Computed values

Migration of the indium interstitial in Ni2Si (dinickel silicide) [Pnma, orthorhombic] (c > a > b) was studied in optB86b-vdW on r2SCAN geometries (remark: not checked against measurements), where its migration barrier (along [010]) equals 1.68 eV, its migration barrier (in all three dimensions) equals 1.82 eV and its solution energy at the highest saddle (against bulk In) equals 6.52 eV.
C migration by the interstitial mechanism in zinc-blende GaP [F-43m] (path: the lowest for long-range travel, charge +2) was studied in r2SCAN meta-GGA (remark: not checked against measurements), where its migration barrier equals 1.23 eV, its migration volume (positive if pressure raises the barrier) equals 4.1 Å³, its slope of the migration barrier with tensile biaxial strain in the (001) plane (minimum over orientations) equals -74 meV/%, its slope of the migration barrier with tensile biaxial strain in the (001) plane (maximum over orientations) equals 71 meV/%, its slope of the migration barrier with tensile strain under uniaxial stress along [110] (minimum over orientations) equals -70 meV/% and its slope of the migration barrier with tensile strain under uniaxial stress along [110] (maximum over orientations) equals 62 meV/%.
Tungsten diffusion via vacancies in TiAl3 (titanium trialuminide) [I4/mmm, tetragonal] (from substitutional W on the Al sublattice plus an Al vacancy, the most stable pair having W on an Ti site) was studied in r2SCAN meta-GGA (remark: not checked against measurements; a lower, disordered structure isn't counted; an upper bound; activation energies built on it missed their lab check), where its migration barrier (within the (001) plane) equals 1.65 eV, its upper bound on the migration barrier (in all three dimensions) equals 2.31 eV and its top of the highest hop in which the guest moves (above the lowest guest-vacancy pair) equals 1.57 eV.
Within PBEsol on r2SCAN geometries, lanthanum diffusion via vacancies in HfN (hafnium(III) nitride) [Fm-3m, cubic] (Hf-site substitutional–vacancy pair, vacancy also on the Hf site) (remark: not checked against measurements; activation energies built on it missed their lab check) is found to have a migration barrier (in all three dimensions) of 4.62 eV and a top of the highest hop in which the guest moves (above the lowest guest-vacancy pair) of 3.61 eV.
Antimony diffusion via vacancies in NbC (niobium(IV) carbide) [Fm-3m, cubic] (C-site substitutional–vacancy pair, vacancy also on the C site) was studied in RPBE on r2SCAN geometries (remark: not checked against measurements; the ideal crystal is unstable in this method; activation energies built on it missed their lab check), where its migration barrier (in all three dimensions) equals 2.93 eV and its top of the highest hop in which the guest moves (above the lowest guest-vacancy pair) equals 2.73 eV.
Within optB86b-vdW on r2SCAN geometries, ruthenium diffusion via vacancies in IrSi (iridium monosilicide) [Pnma, orthorhombic] (Ir-site species + V_Ir pair, cell setting with b < a < c) (remark: not checked against measurements; an upper bound; activation energies built on it missed their lab check) is found to have a migration barrier (within the (100) plane) of 2.59 eV, a upper bound on the migration barrier (in all three dimensions) of 2.90 eV and a top of the highest hop in which the guest moves (above the lowest guest-vacancy pair) of 2.52 eV.
Sb migration by the vacancy mechanism in IrAl [Pm-3m] (on Al's site, paired with a vacancy of Al) was studied in optB86b-vdW on r2SCAN geometries (remark: not checked against measurements; an upper bound; activation energies built on it missed their lab check), where its migration barrier (in all three dimensions) equals 1.91 eV and its top of the highest hop in which the guest moves (above the lowest guest-vacancy pair) equals 1.58 eV.
Within r2SCAN meta-GGA, magnesium diffusion via vacancies in Ti5Si3 (pentatitanium trisilicide) [P63/mcm, hexagonal] (Ti-site substitutional–vacancy pair, vacancy also on the Ti site) (remark: not checked against measurements; a structure wasn't relaxed in its final electronic state; activation energies built on it missed their lab check) is found to have a migration barrier (along [001]) of 2.93 eV, a upper bound on the migration barrier (in all three dimensions) of 3.38 eV and a top of the highest hop in which the guest moves (above the lowest guest-vacancy pair) of 1.61 eV.
Within RPBE on r2SCAN geometries, migration of the gold interstitial in MoP (molybdenum monophosphide) [P-6m2, hexagonal] (remark: not checked against measurements) is found to have a migration barrier (within the (001) plane) of 1.24 eV, a migration barrier (in all three dimensions) of 2.02 eV, a solution energy at the highest saddle (against bulk Au) of 8.13 eV, an energy of the true interstitial above the lowest form, where it takes a host atom's site of 0.47 eV and a migration barrier as a true interstitial, never resting on a host atom's site of 1.55 eV.
diffusion of the pair of substitutional P and a vacancy on Al sites along the Σ5 (310)[001] symmetric tilt grain boundary in CsCl-type RhAl was studied in RPBE (remark: not checked against measurements), where its migration barrier (along [001]) equals 1.43 eV.
Platinum diffusion via vacancies in CuAl2 (copper dialuminide) [I4/mcm, tetragonal] (from substitutional Pt on the Al sublattice plus an Al vacancy, the most stable pair having Pt on an Cu site) was studied in optB86b-vdW on r2SCAN geometries (remark: not checked against measurements; activation energies built on it missed their lab check), where its migration barrier (along [001]) equals 0.85 eV, its upper bound on the migration barrier (in all three dimensions) equals 0.98 eV and its top of the highest hop in which the guest moves (above the lowest guest-vacancy pair) equals 0.85 eV.
Migration of the osmium interstitial in RuSi (ruthenium monosilicide) [Pm-3m, cubic] was studied in r2SCAN meta-GGA (remark: not checked against measurements), where its migration barrier (in all three dimensions) equals 1.00 eV, its solution energy at the highest saddle (against bulk Os) equals 8.88 eV, its energy of the true interstitial above the lowest form, where it takes a host atom's site equals 0.32 eV and its migration barrier as a true interstitial, never resting on a host atom's site equals 0.67 eV.
Within r2SCAN meta-GGA, migration of the fluorine interstitial in rhombohedral lanthanum aluminum oxide [R-3c, rhombohedral] (path: the lowest for long-range travel within one plane, charge +1) (remark: depends on the cell's size; not checked against measurements) is found to have a migration barrier of 1.97 eV.
Within optB86b-vdW on r2SCAN geometries, silver diffusion via vacancies in Al1 N1 Ti2 [P63/mmc, hexagonal] (Al-site substitutional–vacancy pair, vacancy also on the Al site) (remark: not checked against measurements; activation energies built on it missed their lab check) is found to have a migration barrier (within the (001) plane) of 0.72 eV and a top of the highest hop in which the guest moves (above the lowest guest-vacancy pair) of 0.63 eV.
Within RPBE, diffusion of the pair of substitutional F and a vacancy on N sites along the (10-12) twin boundary in WC-type TaN (remark: not checked against measurements) is found to have a migration barrier (along [1-210]) of 3.09 eV, a migration barrier (along [10-1-1]) of 4.68 eV, a migration barrier in the easiest direction minus the bulk's of -0.33 eV and a migration barrier in the easiest direction minus the bulk's, plus the segregation energy of -5.20 eV.
Migration of the cadmium interstitial in MoSi2 (moly disilicide) [I4/mmm, tetragonal] was studied in RPBE on r2SCAN geometries (remark: not checked against measurements; a lower, disordered structure isn't counted), where its migration barrier (within the (001) plane) equals 1.11 eV and its upper bound on the migration barrier (in all three dimensions) equals 3.22 eV.
Within RPBE, diffusion of the pair of substitutional Ti and a vacancy on Al sites along the Σ11 (113)[1-10] symmetric tilt grain boundary in L12 Al3Sc (remark: not checked against measurements; not relaxed in its magnetic state; a lower path may exist) is found to have a migration barrier (along [1-10]) of 0.85 eV, a migration barrier (along [33-2]) of 1.33 eV, a migration barrier in the easiest direction minus the bulk's of -0.16 eV and a migration barrier in the easiest direction minus the bulk's, plus the segregation energy of -0.28 eV.
the Pt vacancy on Si-terminated I4/mmm Pt2Si(110) (ideal cut, lowest-energy termination) was studied in RPBE (remark: the same calculation in r2SCAN missed its lab check on pure metals' adatoms; may not be converged with the cell's size), where its migration barrier (across [-110]) equals 1.06 eV and its activation energy of diffusion, formation plus migration (across [-110], stoichiometric crystal at 300 °C) equals 1.55 eV.
Hafnium diffusion via vacancies in Pd2Si (dipalladium silicide) [P-62m, hexagonal] (Pd-site substitutional–vacancy pair, vacancy also on the Pd site) was studied in r2SCAN meta-GGA (remark: not checked against measurements; activation energies built on it missed their lab check), where its migration barrier (within the (001) plane) equals 1.32 eV, its upper bound on the migration barrier (in all three dimensions) equals 1.96 eV and its top of the highest hop in which the guest moves (above the lowest guest-vacancy pair) equals 1.32 eV.
Zn migration by the vacancy mechanism in ZrC [Fm-3m] (on C's site, paired with a vacancy of C) was studied in PBEsol on r2SCAN geometries (remark: not checked against measurements; activation energies built on it missed their lab check), where its migration barrier (in all three dimensions) equals 3.19 eV and its top of the highest hop in which the guest moves (above the lowest guest-vacancy pair) equals 1.81 eV.
Migration of the antimony interstitial in V2N (divanadium nitride) [P-31m, trigonal] was studied in RPBE on r2SCAN geometries (remark: not checked against measurements), where its migration barrier (within the (001) plane) equals 2.51 eV, its upper bound on the migration barrier (in all three dimensions) equals 3.05 eV and its solution energy at the highest saddle (against bulk Sb) equals 9.48 eV.
N migration by the interstitial mechanism in rutile SnO2 [P42/mnm] (path: the lowest for long-range travel along one line, charge +3) was studied in r2SCAN meta-GGA (remark: not checked against measurements), where its migration barrier equals 0.66 eV, its migration volume (positive if pressure raises the barrier) equals -2.8 Å³, its slope of the migration barrier with tensile biaxial strain in the (001) plane equals 35 meV/%, its slope of the migration barrier with tensile strain under uniaxial stress along [100] (minimum over orientations) equals -13 meV/% and its slope of the migration barrier with tensile strain under uniaxial stress along [100] (maximum over orientations) equals 28 meV/%.
Migration of the palladium interstitial in Nb2N (niobium subnitride) [P-31m, trigonal] was studied in r2SCAN meta-GGA (remark: not checked against measurements; a lower, disordered structure isn't counted), where its migration barrier (within the (001) plane) equals 1.01 eV, its migration barrier (in all three dimensions) equals 2.40 eV and its solution energy at the highest saddle (against bulk Pd) equals 6.33 eV.
diffusion of the interstitial C along the coincidence interface of RuAl(110) with Ti-terminated TiN(111) (near-coincidence 13:21 cell, rotated through 11.3°, TiN layer under 1.7% and -1.2% in-plane strain) was studied in r2SCAN meta-GGA (remark: this method missed its lab check; an idealized interface), where its migration barrier (along [001]) equals 2.47 eV, its migration barrier (along [1-10]) equals 2.47 eV, its migration barrier in the easiest direction minus the bulk's equals 0.76 eV and its migration barrier in the easiest direction minus the bulk's, plus the segregation energy equals -0.97 eV.
Tantalum diffusion via vacancies in Mo3Si (trimolybdenum silicide) [Pm-3n, cubic] (Mo-site substitutional–vacancy pair, vacancy also on the Mo site) was studied in PBEsol on r2SCAN geometries (remark: not checked against measurements; an upper bound; activation energies built on it missed their lab check), where its migration barrier (along [100]) equals 3.39 eV, its upper bound on the migration barrier (in all three dimensions) equals 3.64 eV and its top of the highest hop in which the guest moves (above the lowest guest-vacancy pair) equals 0.89 eV.
Migration of the tin interstitial in Al1 C1 Ta2 [P63/mmc, hexagonal] was studied in optB86b-vdW on r2SCAN geometries (remark: not checked against measurements), where its migration barrier (within the (001) plane) equals 1.07 eV, its upper bound on the migration barrier (in all three dimensions) equals 10.44 eV and its solution energy at the highest saddle (against bulk Sn) equals 3.75 eV.
Within RPBE on r2SCAN geometries, gold diffusion via vacancies in Al1 Mo3 [Pm-3n, cubic] (Mo-site substitutional–vacancy pair, vacancy also on the Mo site) (remark: not checked against measurements; an upper bound; activation energies built on it missed their lab check) is found to have a migration barrier (along [010]) of 3.43 eV, a upper bound on the migration barrier (in all three dimensions) of 3.87 eV and a top of the highest hop in which the guest moves (above the lowest guest-vacancy pair) of 2.29 eV.
Within RPBE on r2SCAN geometries, antimony diffusion via vacancies in TaC (tantalum(IV) carbide) [Fm-3m, cubic] (Ta-site substitutional–vacancy pair, vacancy also on the Ta site) (remark: not checked against measurements; activation energies built on it missed their lab check) is found to have a migration barrier (in all three dimensions) of 4.98 eV and a top of the highest hop in which the guest moves (above the lowest guest-vacancy pair) of 2.59 eV.
Mo migration by the interstitial mechanism in rutile GeO2 [P42/mnm] (path: the lowest for long-range travel along one line, charge +2) was studied in HSE06 hybrid DFT (remark: not checked against measurements), where its migration barrier equals 1.89 eV.
Within optB86b-vdW on r2SCAN geometries, Na migration by the interstitial mechanism in VN [P-6m2] (remark: not checked against measurements; a structure wasn't relaxed in its final electronic state) is found to have a migration barrier (along [001]) of 0.45 eV, a migration barrier (in all three dimensions) of 1.10 eV and a solution energy at the highest saddle (against bulk Na) of 11.95 eV.
Within r2SCAN meta-GGA, iron diffusion via vacancies in Re (rhenium) [P63/mmc, hexagonal] (Re-site substitutional–vacancy pair, vacancy also on the Re site) (remark: not checked against measurements) is found to have a migration barrier (in all three dimensions) of 1.61 eV, a top of the highest hop in which the guest moves (above the lowest guest-vacancy pair) of 1.27 eV and a solute-vacancy binding energy (positive if they attract) of 0.11 eV.
Within r2SCAN meta-GGA, diffusion of the interstitial N along the coincidence interface of Al-terminated θ-CuAl2(001) with Ta-terminated WC-type TaN(0001) (matched at 3:15 surface cells, rotated by 15°, TaN strained by 0.1% and -3.7%) (remark: this method missed its lab check; an idealized interface; some host atoms leave their sites in the lowest form) is found to have a migration barrier (along [010]) of 2.00 eV, a migration barrier (along [-100]) of 2.00 eV, a migration barrier in the easiest direction minus the bulk's of 0.23 eV and a migration barrier in the easiest direction minus the bulk's, plus the segregation energy of -0.23 eV.